Calculated properties

According to HSE06, Cs2CaP4O12 (#82) has a calculated electronic band gap of 7.5 eV.

According to r2SCAN, Ba4Ag2O (I4/mmm) has a calculated electronic band gap of 0.0 eV.

According to HSE06, Be3Mn4Ge3O12Se (#218) has a calculated electronic band gap of 3.9 eV.

According to HSE06, C6H9IS3 (#2) has a calculated electronic band gap of 3.7 eV.

According to r2SCAN, intermetallic La3Ni2Zn7 (#166) has a calculated electronic band gap of 0.0 eV.

At the r2SCAN level, intermetallic Mg6AgIn2 (#12) shows a calculated electronic band gap of 0.0 eV.

At the HSE06 level, magnesium tungsten oxide (MgW4O12) (#1) shows a calculated electronic band gap of 0.5 eV.

According to HSE06, C12H8O4 (#2) has a calculated electronic band gap of 2.9 eV.

According to HSE06, RaClF (#129) has a calculated electronic band gap of 7.0 eV.

According to HSE06, TlOs(PO4)2 (#147) has a calculated electronic band gap of 2.2 eV.

According to r2SCAN, lanthanum manganese carbide (LaMn2C2) (#70) has a calculated electronic band gap of 0.0 eV.

At the HSE06 level, CaH2Cl6 (#15) shows a calculated electronic band gap of 4.7 eV.